DFT results

* (001)-oriented polar orthorhombic Hf$_{0.5}$Zr$_{0.5}$O$_2$ (space group Pca2_1) between short-circuited oxygen-terminated RuO$_2$(100) electrodes, 8 cation planes thick, ordered alloy, rutile RuO2 strained to fit the film, abrupt single-domain model, polarization counted from cubic fluorite, with 1/2 O added and 1/2 H added for each outermost cation at its top interface, polarized toward the top interface, planes counted from the interface that the polarization points away from: r2SCAN+rVV10 (remark: not checked against measurements) polar cation–anion off-centring along the film normal in cation layer 2 0.28 angstrom, polar cation–anion off-centring along the film normal in cation layer 3 0.30 angstrom, polar cation–anion off-centring along the film normal in cation layer 4 0.31 angstrom, polar cation–anion off-centring along the film normal in cation layer 5 0.32 angstrom, polar cation–anion off-centring along the film normal in cation layer 6 0.32 angstrom, polar cation–anion off-centring along the film normal in cation layer 7 0.30 angstrom